Simulation summary

## Cl diffusion along the Σ3 (112)[1-10] symmetric tilt grain boundary in bcc Mo
RPBE results
remark: the same calculation in r2SCAN missed its lab check
energy of Cl in the substitutional position above its ground-state configuration there: 0.00 eV
energy of interstitial or interstitialcy Cl above the most favourable Cl configuration there: 1.38 eV